{"formula": "Nb2Ru3Al", "sg": "P4/mmm", "case": "(110) surface, 6.6 Å film", "xc": "r²SCAN+D3(BJ)+SOC", "surface energy [J/m²]": 2.7}
{"formula": "CoNiCu3 intermetallic", "sg": "R3m", "case": "(11-20) facet, 7.4 Å film", "xc": "EAM (force field)", "surface energy [J/m²]": 1.9}
{"formula": "Rh2Pd3", "sg": "R-3m", "case": "(0001) surface, 11.1 Å film", "xc": "optB88-vdW", "remark": "doubtful: it includes the strain energy of another functional's geometry", "surface energy [J/m²]": 2.6}
{"formula": "Ca3AgIn2 intermetallic", "sg": "P4/mmm", "case": "(110) facet, 5.2 Å film", "xc": "GGA-PBEsol", "surface energy [J/m²]": 0.7}
{"formula": "LaIrIn4 intermetallic", "sg": "Pmma", "case": "(001) facet, 7.4 Å film", "xc": "HSE06", "remark": "doubtful: it includes the strain energy of another functional's geometry", "surface energy [J/m²]": 1.0}
{"formula": "Fe4Co intermetallic", "sg": "Fmmm", "case": "(001) facet, 9.9 Å film", "xc": "r²SCAN", "surface energy [J/m²]": 2.6}
{"formula": "Fe2Ir3Zn", "sg": "P4/mmm", "case": "(110) surface, 3.8 Å film", "xc": "r²SCAN", "remark": "doubtful: it includes the strain energy of another functional's geometry", "surface energy [J/m²]": 2.5}
{"formula": "BaRh4Sn6 intermetallic", "sg": "I-42m", "case": "(001) facet, 14.4 Å film", "xc": "GGA-PBEsol", "surface energy [J/m²]": 1.0}
{"formula": "Mn1 O5 Se2", "sg": "C2/c", "case": "(001) facet, 7.6 Å film", "xc": "r²SCAN", "surface energy [J/m²]": 0.2}
{"formula": "ZrRh3Zn2", "sg": "P-3m1", "case": "(10-10) surface, 11.3 Å film", "xc": "HSE06", "remark": "doubtful: it includes the strain energy of another functional's geometry", "surface energy [J/m²]": 2.2}
{"formula": "YPo", "sg": "Fm-3m", "case": "(10-10) surface, 7.6 Å film", "xc": "GGA-PBEsol", "surface energy [J/m²]": 0.7}
{"formula": "TiTa intermetallic", "sg": "P4/nmm", "case": "(100) facet, 8.2 Å film", "xc": "r²SCAN+SOC", "surface energy [J/m²]": 2.1}
{"formula": "CaMgGa3 intermetallic", "sg": "I-4m2", "case": "(100) facet, 6.3 Å film", "xc": "HSE06", "remark": "doubtful: it includes the strain energy of another functional's geometry", "surface energy [J/m²]": 1.0}
{"formula": "NbCoNiAl intermetallic", "sg": "F-43m", "case": "(110) facet, 4.2 Å film", "xc": "PBEsol+SOC", "remark": "doubtful: it includes the strain energy of another functional's geometry", "surface energy [J/m²]": 2.2}
{"formula": "Nb2W2Mo intermetallic", "sg": "Fmm2", "case": "(110) facet, 7.8 Å film", "xc": "HSE06", "remark": "doubtful: it includes the strain energy of another functional's geometry", "surface energy [J/m²]": 3.4}
{"formula": "RuCoCu2Al5 intermetallic", "sg": "Imm2", "case": "(010) facet, 18.5 Å film", "xc": "GGA-PBEsol", "surface energy [J/m²]": 1.3}